- Cl impurity at the Σ9 (221)[1-10] symmetric tilt grain boundary in face-centered cubic Rh, area per solute atom of 0.87 nm²: r2SCAN meta-GGA (remark: not checked against measurements; the host has moments that may be an artifact) segregation energy to the free surface, referenced to a substitutional solute in bulk Rh, without solute migration to another surface site after cleavage (negative favours segregation) -4.21 eV